Computed values

1. GaAlS<sub>3</sub> (R3m): rev-vdW-DF2 m<sub>e</sub>* 0.28 mₑ
2. SnCd<sub>6</sub>S<sub>3</sub>Se<sub>4</sub> (Cm), -1% biaxial strain parallel to (001): PBEsol V/N 21.5 Å³/atom
3. ordered CaAl<sub>1.5</sub>Ga<sub>2.5</sub> (Amm2), +3% biaxial strain parallel to (010): r2SCAN (remark: doubtful) energy relative to the unstrained structure 13.10 meV/atom
4. AmO<sub>2</sub> (I4<sub>1</sub>/amd): HSE06 (remark: doubtful) computed VBM–CBM gap 0.45 eV
5. ordered Ti<sub>0.25</sub>Zr<sub>0.75</sub>Co (Pmmm): PET-OMat-S (machine-learned potential) V/N 15.5 Å³/atom
6. CuPt-ordered GaP<sub>0.5</sub>As<sub>0.5</sub> (R3m), at p = 1.5 GPa: CHGNet 0.3.0 (machine-learned potential) V/N 21.5 Å³/atom
7. T′-La2CuO4 (I4/mmm), -0.8% biaxial strain in the (100) plane: r2SCAN electronic density of states near the Fermi level (within about 0.2 eV) 0.110 states/eV per atom, energy relative to the unstrained structure 1.324 meV/atom, half-trace of the in-plane stress tensor (compression negative) -1.696 GPa
8. Mo3VS8 (P-6m2), at 4.5 GPa: LDA electronic density of states near the Fermi level (within about 0.4 eV) 0.225 states/eV per atom, maximum local spin moment 0.000 μ_B
9. In3GaAl4SbAs7 (Pm), +3.6% biaxial strain in the (100) plane: PBEsol V/N 26.5 Å³/atom
10. GaAlLi<sub>2</sub>K<sub>4</sub>P<sub>4</sub> (I222), at p = 2 GPa: PBE0 computed smallest valence-to-conduction band gap at the same k-point 3.492 eV
11. CuNi (Pm-3m): PBEsol magnetic moment 0.09 Bohr magnetons per atom
12. Al2SnO5 (Pnnm): SevenNet-0+D3(BJ) (machine-learned potential) V/N 12.6 Å³/atom
13. CaSr<sub>2</sub>NSb (Imma): PBEsol B<sub>0</sub> 54 GPa
14. Bi<sub>8</sub>Au<sub>4</sub>PdNi<sub>3</sub> (P-3m1): PET-OMat-S (machine-learned potential) C<sub>44</sub> 26.14 GPa, Voigt-Reuss-Hill Poisson ratio ν<sub>VRH</sub> 0.362, longitudinal wave velocity of the polycrystalline aggregate 2.981 km/s, polycrystalline transverse sound velocity 1.384 km/s, θ<sub>D</sub> from elastic constants 161.9 K
15. PtMn<sub>5</sub> (Cmmm): PBEsol+DMFT max. long-lived d moment (PM state) 3.600 μ_B, highest instantaneous on-site magnetic moment of the d electrons 3.749 μ_B
16. C<sub>4</sub>H<sub>10</sub>N<sub>2</sub>O<sub>2</sub> (Pnma), +1.6% (100) biaxial strain, out-of-plane dimension fixed: r2SCAN+D4 m<sub>e</sub>* 2.44 mₑ
17. Cu<sub>6</sub>Ni (R-3): rMS-RPBEl electronic density of states near the Fermi level (within about 0.2 eV) 0.381 states/eV per atom
18. C<sub>20</sub>H<sub>17</sub>ClN<sub>2</sub>O<sub>4</sub> (P1), at p = 4 GPa: GW (G0W0 from r2SCAN) computed smallest valence-to-conduction band gap at the same k-point 5.238 eV
19. ZrY<sub>2</sub>P<sub>3</sub> (P-3m1): PBEsol computed VBM–CBM gap 0.00 eV
20. PdSr<sub>3</sub>La (I4mm): r2SCAN Hill-averaged shear modulus G<sub>H</sub> 10.34 GPa, Young's modulus E in the Hill approximation 25.85 GPa, C<sub>11</sub> 33.83 GPa, C<sub>12</sub> 13.46 GPa, C<sub>13</sub> 9.94 GPa, C<sub>33</sub> 23.95 GPa
21. C10H24Cu2N4O8 (P-1): r2SCAN+D3(BJ) (remark: not the ground state; without LO-TO splitting) highest phonon wavenumber at q = 0 (without LO–TO splitting) 3177 1/cm
22. SnNi<sub>2</sub>Sr<sub>2</sub>Si<sub>3</sub> (Cm): PBEsol computed VBM–CBM gap 0.00 eV
23. BiPd<sub>2</sub>Y (P4/mmm), P4/mmm-type order, 33% pairs of dissimilar atoms: TPSS (remark: doubtful) electronic density of states near the Fermi level (within about 0.4 eV) 0.533 states/eV per atom
24. Co<sub>5</sub>Mo (Cmmm), -1.5% biaxial strain parallel to (100): r2SCAN lattice constant a 3.585 Å, b 10.77 Å, cell length c 3.480 Å, D<sub>calc</sub> 9.655 g/cm3, mean nearest-neighbour distance 2.443 Å, minimum first-shell distance around Mo 2.498 Å